compound  symmetry  system  theory  remark  surface energy γ [J/m2]
orthorhombic CaO3V(110) slab  Pnma, #62  -  DFT-r2SCAN  perhaps lowered by a distortion  1.0
SrGa2  P6/mmm  (0001) surface  r2SCAN+rVV10  -  1.2
Ti3NbC4 (titanium niobium carbide)  Cmmm, #65  (201)-oriented surface  DFT-r2SCAN  -  1.6
V2Cr2C3 (vanadium chromium carbide)  Cmcm, #63  (130)-oriented surface  DFT-r2SCAN  -  1.9
Ca35N12Te18Zr(1-10) slab  P1, #1  -  r2SCAN+rVV10  may be polar  0.8
Bi7F11O5(100) slab  C2, #5  -  DFT-r2SCAN  -  0.4
Fe2Pt3  Fdd2  (101) surface  DFT-r2SCAN  -  1.9
W24Mo7Si (tungsten molybdenum silicide)  Fm-3m, #225  (111)-oriented surface  DFT-r2SCAN  -  3.4
InSn2As (indium tin arsenide)  I-42d, #122  (101)-oriented surface  r2SCAN+rVV10  -  0.6
ScTiN2 (scandium titanium nitride)  P4/mmm, #123  (110)-oriented surface  DFT-r2SCAN  -  1.3
Ga2S2Te(201) slab  Cc, #9  -  r2SCAN+rVV10  -  0.4
Ba5Sb2O2  P4/mmm  (101) surface  DFT-r2SCAN  -  0.5
Ti2AuBe2  P4/mbm  (100) surface  DFT-PBEsol  -  2.7
NaAlTe2 (sodium aluminum telluride)  I-42d, #122  (102)-oriented surface  DFT-r2SCAN  perhaps lowered by a distortion  0.3
Hg7In32MoSe24 (mercury indium molybdenum selenide)  P1, #1  (100)-oriented surface  r2SCAN+rVV10  -  0.4
Bi4O4Se3(213) slab  Amm2, #38  -  DFT-r2SCAN  -  0.4
Hf5Ge3 (hafnium germanide)  P6_3/mcm, #193  (0001)-oriented surface  DFT-PBEsol  -  2.0
Al4C2SSe(110) slab  I-4, #82  -  DFT-r2SCAN  -  1.5
KGa3Ge  I4mm  (100) surface  r2SCAN+rVV10  -  0.7
Ca7Zn24PdO32  P1  (1-11) surface  DFT-r2SCAN  -  0.8
YGaTeO6  P-31c  (10-12) surface  DFT-r2SCAN  -  1.2
TiP-type AsHf(10-11) slab  -  -  DFT-r2SCAN  -  1.4
InAl2P3  Cc  (021) surface  DFT-r2SCAN  -  1.1
CN4Zr5(10-17) slab  R-3m, #166  -  DFT-r2SCAN  -  1.9